{"compound": "silicon (100) surface, 2×1 dimer reconstruction, with one hydrogen atom on each dimer atom", "system": "reaction Si-H* + Hf(OiPr)4 → Si-Hf(OiPr)3* + iPrOH (Hf(OiPr)4 = tetraisopropoxohafnium), 2.36 nm² surface unit cell", "method": "r²SCAN+rVV10", "interatomic distance across the newly formed Hf–Si bond in the relaxed product [angstrom]": 2.71}